Formula	Symmetry	Theory	Result
orthorhombic BaLa₂NbN₄	Cmcm	DFT (r2SCAN)	Ba 5p orbital occupancy per atom 5.9; barium 5p band centre (filled states only, Fermi level at zero) -14.52 eV; La 5d orbital occupancy per atom 1.6; lanthanum 5d band centre (filled states only, Fermi level at zero) -3.20 eV; La 4f orbital occupancy per atom 0.2; lanthanum 4f band centre (filled states only, Fermi level at zero) -3.00 eV
Tl3TmSc2Se6	C2/m	r2SCAN+rVV10	effective mass of holes along c* 0.14 m_0; a-axis hole effective mass 0.50 m_0; hole effective mass along the b axis 0.51 m_0
orthorhombic W₅MnIr₆	Immm	DFT (r2SCAN)	electric field gradient Vzz at Mn -1.28 ×10²¹ V/m²; EFG asymmetry parameter η at the Mn site 0.61; Mn NQCC (absolute value) 10.2 MHz; position of the highest-frequency peak in the manganese NQR spectrum 2.89 MHz
MnNiIr2	I-4m2	DFT (r2SCAN)	V/N 13 Å^3/atom